DFT results

Crystal  Space group  Case  Functional  Remark  Result
Ge1 Se2 Sn1  Pmn2<sub>1</sub>  -  rev-vdW-DF2  -  computed bandgap energy 0.42 eV
Cd5 S2 Te4 Zn1  P3m1  -  Stillinger-Weber (force field)  -  isotropic shear modulus μ (Hill approximation) 24.31 GPa; Hill-averaged Young's modulus 62.62 GPa; C<sub>11</sub> 81.49 GPa; C<sub>12</sub> 32.15 GPa; C<sub>13</sub> 31.27 GPa; C<sub>33</sub> 91.16 GPa
Mo1 S1 Se2 Te1 W1  P3m1  (0001) plane strained biaxially by -2%  BEEF-vdW  -  mean atomic volume 21.9 Å^3/atom
MgTe  P42/mnm  +0.5% uniaxial strain along [100]  PBEsol  -  onset of the high-absorption region (α ≥ 10/μm) 3.305 eV; reflectance at 589 nm 21.01 %; refractive index n (λ = 589 nm) 2.693; optical constant k at λ = 589 nm 0.000; refractive index n (λ = 193 nm) 1.418; optical constant k at λ = 193 nm 2.336
La1 Mn1 O6 Sb1  P312  -  PBEsol+SOC  -  maximum site-projected spin moment 2.691 μB; magnitude of the largest atomic orbital magnetic moment 0.022 μB
Al5 Ga1 Ge4 Rh2 Y6  Amm2  -  HSE06  -  mean atomic volume 19.5 Å^3/atom
Mn1 Mo1 Ni2 Ti4  P4/mmm  -  r2SCAN+rVV10  -  electronic density of states near the Fermi level (within about 0.2 eV) 0.670 states/eV per atom
Au6 Ge1 Sr2  Fm-3m  -  PET-MAD-S 1.6 (machine-learned potential)  -  lowest zone-center optical phonon frequency (negative if imaginary) 42.67 cm-1
Cd2SnGeAs4  I-42m  +3% shear strain between [110] and [001]  PBEsol  -  electronic density of states near the Fermi level (within about 0.2 eV) 0.112 states/eV per atom; energy relative to the unstrained structure 2.388 meV atom⁻¹; σ<sub>shear</sub> 0.954 GPa
H1 In1 S1  P-6m2  constrained to the ScSH lattice  PBEsol  -  C<sub>13</sub> 152.2 GPa; C<sub>33</sub> 283.4 GPa; C<sub>44</sub> 16.97 GPa; VRH Poisson's ratio 0.450; aggregate compressional wave velocity V<sub>P</sub> 5.577 km s⁻¹; transverse acoustic velocity v<sub>T</sub> in polycrystalline form 1.690 km s⁻¹
Ca1 O6 Pb2 Ti1  P4mm  -  r²SCAN  -  harmonic mean of the directional hole effective masses 0.748 mₑ
Ba1 Pb1 Se6 Ta2  P4/mmm  -  WC  doubtful  electronic density of states near the Fermi level (within about 0.2 eV) 0.390 states/eV per atom
Al2 Fe6 Pb3 Sn1  Imm2  at p = 9 GPa  PBEsol  -  mean atomic volume 16.1 Å^3/atom
Mo1 S3 Se1 Ti1  R3m  -  r2SCAN+rVV10  -  mean atomic volume 19.2 Å^3/atom
Ba1 Br1 O6 Rh1  P312  -  PBEsol  doubtful  mean clamped-ion dielectric constant 12.40; n<sub>∞</sub> (orientational average) 3.522
Br5 Cl1 Ge1 Rb2  I4mm  (001) plane strained biaxially by +0.8%  HSE06  -  mean atomic volume 33.5 Å^3/atom
H6 Mg2 Ru1  Fm-3m  under uniaxial strain of +2% in the [111] direction, other dimensions fixed  r²SCAN  doubtful: two programs disagree under PBEsol  harmonic mean of the directional hole effective masses 7.253 mₑ
Sc2 Te3 Y1  P-3m1  -  r²SCAN  -  mean atomic volume 26.8 Å^3/atom
Co3 Cr1  Pmmn  -  PBEsol  doubtful  aggregate compressional wave velocity V<sub>P</sub> 7.062 km s⁻¹; transverse acoustic velocity v<sub>T</sub> in polycrystalline form 4.020 km s⁻¹; Debye temperature derived from elastic moduli 613.7 K
C1 Cd1 Mo2  R3m  constrained to the Mo<sub>2</sub>GaC lattice  PBEsol  -  electronic density of states near the Fermi level (within about 0.2 eV) 0.659 states/eV per atom; ⟨v<sub>F</sub>⟩ 3.474 10⁵ m/s
Ca2 H4 Pd1  I4/mmm  -  r²SCAN  -  harmonic mean of the directional hole effective masses 0.793 mₑ; isotropic shear modulus μ (Hill approximation) 29.87 GPa; Hill-averaged Young's modulus 74.83 GPa; C<sub>11</sub> 104.7 GPa; C<sub>12</sub> 17.03 GPa
LaRuSi2  Cmcm  -  r²SCAN  without LO-TO splitting  top zone-centre optical mode 406 cm-1
Ca1 Ge4 La1 Ru4  P4/mmm  -  PET-OMat-S (machine-learned potential)  -  C<sub>44</sub> 49.59 GPa; VRH Poisson's ratio 0.284; aggregate compressional wave velocity V<sub>P</sub> 4.816 km s⁻¹; transverse acoustic velocity v<sub>T</sub> in polycrystalline form 2.645 km s⁻¹; Debye temperature derived from elastic moduli 330.0 K
As3 Ga4 In4 P5  Pmm2  -  WC  -  computed E<sub>g</sub>^dir 0.379 eV